At the r2SCAN level, triclinic FrAgInF6 in P-1 shows a ΔHf of -2.38 eV atom⁻¹.
At the r2SCAN+rVV10 level, monoclinic Rb2KAs2 in C2/c shows a ΔHf of -0.48 eV atom⁻¹.
According to r2SCAN, tetragonal ZrTi2Ni4Sb4 in I-42m has a ΔHf of -0.65 eV atom⁻¹.
At the r2SCAN+rVV10 level, rhombohedral CmH2I in R-3m shows a ΔHf of -0.98 eV atom⁻¹.
According to r2SCAN, ScCo6Ga5 in Cmmm has a ΔHf of -0.25 eV atom⁻¹.
At the r2SCAN level, orthorhombic BaRu2O6 in Pbam shows a ΔHf of -1.60 eV atom⁻¹.
At the r2SCAN level, Sr2Pd5Sn4 in Fmmm shows a ΔHf of -0.66 eV atom⁻¹.
According to r2SCAN, orthorhombic Sr2Cu3Si in Pmm2 has a ΔHf of -0.17 eV atom⁻¹.